Computed values

Cl1 Mn16 O31 [No. 42]
functional: r²SCAN+U
largest local moment: 2.69 μ_B
magnetization: 0.01 T
magnitude of the spin polarisation P at the Fermi energy: 15 %
energy by which FM order is favored over the best competing order: -14 meV per magnetic atom